Calculated properties

At the transition-state theory on optB88-vdW//r2SCAN+rVV10 level, the reaction O-H* + Hf(OtBu)4 → O-Hf(OtBu)3* + tBuOH (Hf(OtBu)4 = tetrakis(tert-butoxo)hafnium) at a full inhibitor layer of (dimethylamino)trimethylsilane (bound by SiMe3(NMe2) + H* → SiC3H9* + C2H7N; 2.8 per nm²) on a-SiO2 with a surface OH coverage of 4.1 per nm² (1.45 nm² slab cell, gas phase at 10 Pa) (remark: not checked against measurements; from a constrained structure, not a true saddle; one patch of a glass that a learned potential made; the slab has a lower form; with estimated vibrations) shows a log10 of the net rate per site in s⁻¹, ignoring competing reactions (150 °C) of -21.6, a log10 of the net rate per site in s⁻¹, ignoring competing reactions (250 °C) of -19.1 and a log10 of the net rate per site in s⁻¹, ignoring competing reactions (350 °C) of -17.3.